First-principles data

With DFT-PBEsol, we obtain for W3Hf2Ta3C8 [P2/m, no. 10] a frequency of the lowest Γ-point optical mode (negative values denote imaginary frequencies) of -99.79 cm-1.